Simulation summary

With r²SCAN, we obtain for monoclinic La$_2$AlInO$_6$ in P2$_1$/c, No. 14 a theoretical smallest direct gap of 4.990 eV.

With SCAN+rVV10, we obtain for tetragonal MgZnSe$_2$ in P$\bar{4}$m2, No. 115 (at 2 GPa) a volume of 23.4 Å³/atom.